Calculated properties

## orthorhombic W$_2$BC$_2$ (#44)
r²SCAN results
density ρ: 14.26 g/cc
⟨d$_{NN}$⟩: 1.882 Å
lattice parameter a: 2.844 Å
b-axis lattice constant: 3.282 Å
c lattice constant: 10.05 Å
average distance between each B atom and its closest neighbour: 1.635 Å

## triclinic ZnHg$_2$Se$_2$Te (#1)
r²SCAN results
density ρ: 7.163 g/cc
⟨d$_{NN}$⟩: 2.563 Å
lattice parameter a: 7.131 Å
b-axis lattice constant: 7.498 Å
c lattice constant: 7.518 Å
mean bond length at the Hg site for 4-fold coordination: 2.737 Å